r²SCAN+U gives Sr2CoGaO5 (space group Pnma) a cell volume per atom of 13.4 Å^3/atom.